First-principles data

| crystal | space group | system | method | result |
|---|---|---|---|---|
| NbWO₄ (niobium tungsten oxide) | Pmn2₁ | - | DFT-r2SCAN | D(E) averaged from about 0.4 eV below to about 0.4 eV above E_F 0.405 states/eV per atom |
| WNbS₄ (tungsten niobium sulfide) | C2/m | at 3 GPa | GFN1-xTB (tight binding) | D(E) averaged from about 0.4 eV below to about 0.4 eV above E_F 0.547 states/eV per atom |
| In₆Sb₅N | P31m | -2.4% biaxial strain in the (0001) plane | SCAN | D(E) averaged from about 0.4 eV below to about 0.4 eV above E_F 0.097 states/eV per atom |
| WMo₂SnSe₈ (tungsten molybdenum tin selenide) | P6̄m2 | - | PBE+D3(BJ) | D(E) averaged from about 0.4 eV below to about 0.4 eV above E_F 0.196 states/eV per atom |
| TaVSn₂S₆TeSe | P3m1 | +2.4% biaxial strain in the (0001) plane | rVV10 | D(E) averaged from about 0.4 eV below to about 0.4 eV above E_F 0.436 states/eV per atom; spin polarization near the Fermi level 37.74 %; maximum local spin moment 1.210 Bohr magnetons; strain energy per atom 10.69 meV/atom; mean in-plane stress σ_∥ (positive = tensile) 2.894 GPa |
| WMoN2 | Imm2 | - | PW91 | D(E) averaged from about 0.4 eV below to about 0.4 eV above E_F 0.556 states/eV per atom |
| ordered AuGa₁.₇₅Al₀.₂₅ | Amm2 | - | rSCAN | D(E) averaged from about 0.4 eV below to about 0.4 eV above E_F 0.272 states/eV per atom |
| HfTi5Si6 | Pmmm | at 20 GPa | DFT-PBEsol | D(E) averaged from about 0.4 eV below to about 0.4 eV above E_F 0.498 states/eV per atom |
| ZnCdPbO₃ (zinc cadmium lead oxide) | P4mm | at 1.5 GPa | DFT-r2SCAN | D(E) averaged from about 0.4 eV below to about 0.4 eV above E_F 0.043 states/eV per atom |
| NbW₃S₃Se₅ | Pm | +3.6% biaxial strain in the (001) plane, other dimensions held | PBE+D3(BJ) | D(E) averaged from about 0.4 eV below to about 0.4 eV above E_F 0.237 states/eV per atom; strain energy per atom 35.02 meV/atom; mean in-plane stress σ_∥ (positive = tensile) 7.659 GPa |
| Fe-Co-Pd compound Fe₂CoPd | P4/mmm | - | DFT-r2SCAN | D(E) averaged from about 0.4 eV below to about 0.4 eV above E_F 0.567 states/eV per atom; spin polarization near the Fermi level -57.03 %; maximum local spin moment 3.212 Bohr magnetons |
| Mo₃Nb₃CN₅ | P4mm | - | DFT-PBEsol | D(E) averaged from about 0.4 eV below to about 0.4 eV above E_F 0.429 states/eV per atom |